Calculated properties

We ran DFT (LDA) on MgFePt2 [Pmmm, orthorhombic] and found that its total magnetic moment per atom is 0.86 μB per atom.
When Nb6TeS [Pm-3, cubic] (superlattice, 1/1 stacking) is calculated with hybrid DFT (HSE06), the N(E) within ~0.4 eV of EF is 0.449 states/eV per atom.
When YNi2SiGe [P4/nmm, tetragonal] (superlattice, 1/1 stacking) is calculated with MACE-MPA-0 (machine-learned potential), the G_VRH is 56.35 GPa, the Hill-averaged Young's modulus is 146.4 GPa, the elastic constant C11 is 206.0 GPa, the elastic constant C12 is 59.79 GPa, the elastic constant C13 is 99.74 GPa and the elastic constant C33 is 162.4 GPa.
We ran hybrid DFT (HSE06) on MgCdZn2Se4 [Pmm2, orthorhombic] and found that its formation enthalpy is -0.97 eV/atom.
When FeCo3Ga2 [Cmmm] is calculated with DFT (LDA), the theoretical E_gap is 0.00 eV.
We ran rev-vdW-DF2 on GeS2 [P42/nmc] and found that its 50th-percentile optical transition energy is 5.390 eV.
We ran DFT (PBEsol) on Cs2RuI6 [Fm-3m] and found that its total magnetic moment per atom is 0.22 μB per atom.
When Mg4Ta2Pd3Pt3 [P4/mmm, tetragonal] (superlattice, 1/1 stacking) is calculated with PET-MAD-S 1.6 (machine-learned potential), the mean atomic volume is 15.8 A^3/atom.